DFT results

Task: estimate the r²SCAN result for Al4Hf3C6 (R-3m, no. 166).
Answer: reflectivity (450 nm) 27 %, reflectivity (550 nm) 25 %, reflectivity (633 nm) 35 % and reflectivity (650 nm) 37 %

Q: What does r²SCAN give for La4NbN5 (I4)?
A: The reflectivity (450 nm) is 24 %, the reflectivity (550 nm) is 19 %, the reflectivity (633 nm) is 12 % and the reflectivity (650 nm) is 12 %.

Q: What does r²SCAN give for Pd3Mg2La3 (P6_3/mcm, no. 193)?
A: The reflectivity (450 nm) is 43 %, the reflectivity (550 nm) is 60 %, the reflectivity (633 nm) is 55 % and the reflectivity (650 nm) is 56 %.

Task: estimate the r²SCAN result for In3IrSr (Imma, no. 74).
Answer: reflectivity (450 nm) 49 %, reflectivity (550 nm) 47 %, reflectivity (633 nm) 52 % and reflectivity (650 nm) 52 %